MoLu2O6 [No. 13], temperature: 300 by r2SCAN+U → lattice thermal conductivity along c at 300 K by the Boltzmann equation in r2SCAN+U 4.28 W/(m K)
AlTh5Si2 [No. 140] by r²SCAN (remark: the magnetic order is undecided) → largest atomic moment 0.04 μB, magnetisation 0.03 T, size of the spin polarisation at Fermi level 1 %
ReMn2B [Cmcm], (112) surface by r²SCAN → surface energy 2.69 J/m²
PdCuO2 [No. 47], temperature: 300 by HSE → share of the heat-carrying phonons' scattering that is by four-phonon collisions at 300 K by the Boltzmann equation in HSE06 7.2 %, free path beyond which half of the heat is carried at 300 K by the Boltzmann equation in HSE06 120.5 nm, rise in the lattice thermal conductivity in HSE06 at 300 K with one isotope of each element 8.2 %
4H-BaRuO3 [P63/mmc] by r2SCAN, from the optical spectrum → plasma energy of the free electrons 1.88 eV
SnBeN2 [No. 33], temperature: 300 by r²SCAN → lattice thermal conductivity in its best direction at 300 K by the Boltzmann equation in r2SCAN 21.71 W/(m K), mean lattice thermal conductivity with one isotope of each element at 300 K by the Boltzmann equation in r2SCAN 22.05 W/(m K), share of the heat-carrying phonons' scattering that is by four-phonon collisions at 300 K by the Boltzmann equation in r2SCAN 1.4 %, free path beyond which half of the heat is carried at 300 K by the Boltzmann equation in r2SCAN 149.8 nm, lattice thermal conductivity along a at 300 K by the Boltzmann equation in r2SCAN 17.42 W/(m K), lattice thermal conductivity along b at 300 K by the Boltzmann equation in r2SCAN 21.56 W/(m K)
La2NiN2 [I4/mmm] by r²SCAN → shear modulus 54 GPa, Young's modulus 141 GPa
TbVB4 [Cmmm] by r²SCAN → volume 10.1 Å³ per atom
Al4NiZnO8 [No. 216] by r2SCAN+U → highest vibration at Γ, without the longitudinal shift 782 cm⁻¹, share of the strongest infrared line in the strength of all 32 %, strength of the strongest infrared line 3203 km/mol per formula unit, strength per volume of all the infrared lines 76.02 km/mol per Å³, frequency of the strongest infrared line 488 cm⁻¹
KFePtO4 [P21/m] by Boltzmann equation in r2SCAN+U → share of the lattice thermal conductivity that is tunnelling between modes at 300 K by the Boltzmann equation in r2SCAN+U 3.04 %, mean width of the phonons, as a share of their frequency, in r2SCAN+U at 300 K 1.5 %
CoNaAs [No. 129] by r²SCAN → volume 17.4 Å³ per atom
TiSi3C4 [No. 156], (11-20) slab by r²SCAN → ionization energy 5.44 eV
NiBaO3 [No. 185] by HSE → calculated least direct gap 3.29 eV
Mo2O5Cl2 [No. 36] by HSE → calculated least direct gap 3.15 eV, calculated band gap with spin-orbit coupling 3.14 eV
In3Ga9O17 [P63/mmc] by r2SCAN+rVV10 with independent particles and HSE06's gap → spread of the onset of absorption between polarisations 0.31 eV, electronic permittivity by independent particles 3.71, limiting solar efficiency of a film 500 nm thick 3.9 %, absorption coefficient at 589 nm 0.00 per μm
Ru7W [No. 187] by r²SCAN → bulk modulus 336 GPa
Ga2HgTe2 [No. 166] by r2SCAN+D4 → volume 31.8 Å³ per atom
KIr2O4 [P21/m] by r²SCAN → shear modulus 34 GPa, Young's modulus 91 GPa
Tl3AsS3 [No. 198], (1 0 0) slab by r2SCAN+rVV10 → ionization energy 4.62 eV
Au5Ta3Mg4 [No. 123] by r²SCAN → formation energy -0.41 eV per atom
Li3Na3As2 [No. 11], temperature: 300 by Boltzmann equation in PET-MAD, on a structure that the potential relaxed and DFT didn't → share of the lattice thermal conductivity that is tunnelling between modes at 300 K by the Boltzmann equation in a learned potential 21.00 %, share of the heat-carrying phonons' scattering that is by four-phonon collisions at 300 K by the Boltzmann equation in a learned potential 15.0 %, free path beyond which half of the heat is carried at 300 K by the Boltzmann equation in a learned potential 9.2 nm, lattice thermal conductivity along a at 300 K by the Boltzmann equation in a learned potential 1.28 W/(m K), lattice thermal conductivity along b at 300 K by the Boltzmann equation in a learned potential 1.73 W/(m K), lattice thermal conductivity along c at 300 K by the Boltzmann equation in a learned potential 1.01 W/(m K)
Hf4B2BiS [P-6m2] by r²SCAN → volume 17.5 Å³ per atom
Ta4Ba5O15 [No. 164] by r²SCAN → bulk modulus 127 GPa
Ca2TeIBr [R3m] by r2SCAN+rVV10 → density 3.98 g/cm³, energy above competing phases 9 meV/atom, cohesive energy 3.98 eV/atom